First-principles data

copper [Fm3̄m, #225], randomly distributed N interstitials, concentration of 2.9 per 100 host sites by GGA-PBEsol → typical N–N NN distance 4.28 Å, typical interatomic distance from nitrogen to the closest copper atom 1.90 Å, typical Cu–Cu NN distance 2.48 Å
Br adsorbed on clean Ag(100), coverage 0.8 nm⁻², reaction 1/2 Br2(g) → Br(surface), 1.33 nm² surface cell by rev-vdW-DF2//r²SCAN+rVV10 (remark: r2SCAN+rVV10 missed its lab check) → average ΔE of reaction over the coverage range from zero to the present coverage -1.72 eV
amorphous form of InGaZnO₄, O atom (bonded to 3 In and 1 Zn; to 2 In and 1 Zn without the defect; 3.21 Å from the defect) at interstitial H (charge -1; as a hydroxyl; nearest metals Zn at 2.3 Å, Zn at 2.5 Å, Zn at 2.6 Å, In at 2.7 Å and Ga at 3.3 Å) by LAK on r²SCAN geometries (remark: such values missed their lab check; a learned potential made the glass; it may ionize in a larger cell; metals trap two of the electrons, and in HSE06 such forms are almost never as stable as charge +1) → ¹⁷O NMR quadrupolar coupling parameter C_Q 2.48 MHz
hydrogenated amorphous SiCN with 39 atomic percent hydrogen (simulated as Si₃₆N₂₂C₂₈H₅₄), reaction Si-C + HCl → Si-Cl + H-C of one molecule with one Si-C bond, for cleavage of one typical Si–C bond of length 1.91 Å, Si center bound to 1 N and 3 C, departing C bound to 4 Si, angles at C of 99°, 102° and 108° to the bond by r²SCAN on r²SCAN+rVV10 geometries (remark: the same calculation in r2SCAN+rVV10 missed its lab check on reaction energies; the glass is a bond-switching model; the molecule splits at another bond first) → overall reaction energy from the free gas molecule and guest-free glass to the product (negative if downhill) 0.58 eV
one cobalt atom on an unsupported, defect-free monolayer of 1H-WSe₂, at the site where it adsorbs by r²SCAN+rVV10 (remark: this method missed its lab check) → vertical distance from the sheet midplane 2.58 Å
hydroxylated monoclinic HfO2(-111), with 2.3 terminal OH, 2.3 bridging OH and 2.3 H2O per nm², etch step *Hf + *OH + HBr(g) → *Hf-Br + H2O(g) (HBr turning OH into H2O), 1.31 nm² cell by rev-vdW-DF2//r²SCAN+rVV10 (remark: not checked against measurements; no saddle was found) → overall barrier including desorption (largest rise from any state to a later one) 1.00 eV
bare Ru(0001), (2,4-dimethylpentadienyl)(ethylcyclopentadienyl)ruthenium adsorbed on a full inhibitor layer of bis(dimethylamino)dimethylsilane (bound by SiMe2(NMe2)2 → SiC6H17N2* + ½ H2; 1.9 per nm²), less one molecule per cell,, 1.57 nm² cell, gas at 10 Pa by transition-state theory on rev-vdW-DF2//r²SCAN+rVV10 (remark: not checked against measurements; with estimated vibrations) → common logarithm of the fraction of sites occupied by the intact molecule at equilibrium at 250 °C, disregarding reactions -5.4
gaseous Mo(C4H6)3 (C4H6 has SMILES C=CC=C), from the crystal with space group P63/m, 2 formula units per primitive cell, an ordered model of a disordered crystal by rev-vdW-DF2 → electric dipole moment 0.03 D, lowest harmonic frequency 95 cm-1, average length of the Mo–C bonds 2.308 Å
the gas-phase reaction Fe(acnac)3 → Fe(acnac)2 + acnac, acnac: 4-methylamino-3-penten-2-onato by r²SCAN-D4//PBE0-D3(BJ) (remark: not checked against measurements; the functionals disagree widely; a ground state's spin is unsure) → bond dissociation enthalpy at 298 K 220.0 kJ/mol
outward B diffusion at NiAl(110) (Al/Ni termination), B areal density 1.4 nm⁻², from the energetically preferred site 2.15–4.3 Å below the surface to that in the top 2.15 Å by BEEF-vdW on rescaled rev-vdW-DF2 geometries (remark: not checked against measurements; a whole plane shifted sideways, so it may depend on the slab's size) → ZPE-uncorrected overall barrier 0.07 eV
heavily doped Si (Fd-3m) with As substituting for 0.781% of the host atoms (3.9×10²⁰ cm⁻³), periodically repeated neutral dopants, lattice constants fixed at the undoped r2SCAN values, no SOC by TASK on r²SCAN geometries (remark: the same calculation in HSE06 missed its lab check) → Fermi energy E_F above the valence-band maximum (VBM) 1.164 eV, m*_e,opt 0.325 m_0, unscreened plasma energy ħω_p 1.28 eV
Cu₂O(100) model of the Cu native oxide, with 5.6 bridging OH sites per nm², reaction O-H* + Ru(tmm)(CO)3 → O-Ru(CO)3(tmm·H)* (Ru(tmm)(CO)3 = tricarbonyl(trimethylenemethane)ruthenium) at a full inhibitor layer of ethanol (bound by EtOH + OH* → C2H5O* + H2O; 5.6 per nm²), less one molecule per cell,, 1.43 nm² supercell by HSE06-D3(BJ)//r²SCAN+rVV10 (remark: not checked against measurements) → ΔE‡ relative to the separated reactants 1.68 eV, barrier height measured from the adsorbed state 2.36 eV, TS energy on the inhibited surface relative to that on the uninhibited surface, each at its best site 1.37 eV, reaction energy from the separated reactants to the adsorbed products 1.14 eV
amorphous ternary oxide containing gallium and zinc in a mole ratio of 5 to 1, O atom (neighbours Ga at 1.85 Å (which has 4 O), Zn at 1.88 Å (4 O), Zn at 1.91 Å (5 O); 5.19 Å from the defect) at an O vacancy holding one H (charge 0; as H on metal; the missing O was bonded to 3 Ga; nearest metals Ga at 1.8 Å, Ga at 1.9 Å, Ga at 2.3 Å, Ga at 2.9 Å and Ga at 3.3 Å) by r²SCAN (remark: a learned potential made the glass; this form is never the stable one in HSE06) → local s spin magnetization inside the PAW sphere 0.008 electrons, p spin population ρ_p inside the atom's PAW sphere 0.074 electrons
gaseous Co(SiCl3)(CO), name: carbonyl(trichlorosilyl)cobalt by ωB97M-V//ωB97X-D3(BJ) (remark: spin-contaminated) → Cl(3p) character of the hole left by vertical ionisation 38 %, Si(3p) character of the hole left by vertical ionisation 20 %, Co(4s) character of the hole left by vertical ionisation 20 %, Si(3s) character of the hole left by vertical ionisation 11 %, residual weight of the vertically ionized orbital after projecting out the occupied free-atom shells 5 %, r.m.s. radius of the orbital that loses an electron on vertical ionisation 2.0 Å
TiO₂ (structure type: anatase), I41/amd film, (100) orientation, biaxial strain of 0%, with a, b, c as in ideal anatase by PBEsol on r²SCAN+rVV10 geometries (remark: this method missed its lab check) → optical relative permittivity parallel to a 6.88, ε_∞ along b 6.88, cc component of the high-frequency dielectric tensor ε_∞ 6.29
amorphous In₂O₃ network, reaction In-O + H2O → In-OH + H-O of one molecule with one In-O bond, at one representative 2.23 Å In–O bond, attacked In coordinated by 6 O, leaving O by 4 In at 101°, 103° and 114° to that bond by r²SCAN on r²SCAN+rVV10 geometries (remark: barely checked against measurements; a learned potential made the glass; other bonds change too; probably about 0.2 eV too low, to judge by coupled cluster on molecules; the search is unsure in glasses with a metal; includes a lasting rearrangement of the glass) → transition-state energy relative to the gas-phase molecule and pristine glass 1.49 eV